Calculated properties

## Bi2SeS2 in Pnma
r2SCAN+rVV10 results
formation energy: -0.45 eV per atom